crystal; space group; case; functional; remark; result
Cu4S; P-421c; -; mBEEF; doubtful: it includes the strain energy of another functional's geometry; formation energy 0.18 eV/atom
C4H5I3O3; P-1; 6 GPa; N12-SX; -; theoretical VBM–CBM gap 2.56 eV
Ag3VSSe3; R3m; -; GGA-PBEsol; -; min. optical phonon freq. at Γ (imag. as negative) 38.98 cm^-1
SnTe3; Cmcm; -; r²SCAN; doubtful: it includes the strain energy of another functional's geometry; formation energy -0.06 eV/atom
Mn2CoNi9; P4/mmm; -; MEAM (force field); -; "c44 103.6 GPa; Poisson's ratio from the Hill-averaged bulk and shear moduli 0.312; longitudinal sound velocity vl (polycrystalline) 5.762 km s⁻¹; speed of sound (shear waves, polycrystal) 3.011 km s⁻¹; ΘD (elastic) 448.4 K"
Sc2Rh4Pd2B; I4/mmm; -; HSE; -; DOS near EF (about ±0.2 eV) 0.693 states/eV per atom
SnZrSe2Te2; C2/m; -; rVV10; -; volume 30.1 A^3/atom
Tl2Ni3Se4; Fmmm; strained +2.4% in shear between [010] and [100]; SevenNet-0 (machine-learned potential); doubtful: it relaxed to a cell whose proportions differ from the given one's by over 8%; "elastic strain energy 0.115 meV/atom; shear stress τ 0.070 GPa"
Cu6Hf2TaAs6; P-31m; -3% isotropic strain within the (11-20) plane; optPBE-vdW; -; "DOS near EF (about ±0.4 eV) 0.396 states/eV per atom; elastic strain energy 14.81 meV/atom; mean in-plane stress σ∥ (positive = tensile) -4.622 GPa"
TiSnSe; P4/nmm; -; PET-OMAD-S (machine-learned potential); -; "c44 31.60 GPa; Poisson's ratio from the Hill-averaged bulk and shear moduli 0.292; longitudinal sound velocity vl (polycrystalline) 4.788 km s⁻¹; speed of sound (shear waves, polycrystal) 2.596 km s⁻¹; ΘD (elastic) 319.3 K"
CuAgGa2S3Te; Cm; -; r²SCAN; doubtful: two programs disagree under PBEsol; volume 21.9 A^3/atom
In4NP2Sb; Pm; -; r²SCAN; -; formation energy -0.07 eV/atom